zinc-blende GaP [F-43m], nearest-neighbor O_P–N_P pair, charge 0, spin 1/2, about Cs symmetry, nucleus: P with 4 Ga at 2.35 to 2.43 Å, 2.43 Å from the atom with the most spin, mean of 2 alike
functional: PBEsol on HSE06 geometries
remark: the isotropic part lacks core polarization; in a test radical the isotropic part was over 25% off the all-electron value
isotropic hfcc a(³¹P): 113 MHz
anisotropic part of the ³¹P hyperfine tensor, (A∥ − a_iso)/2: 19.4 MHz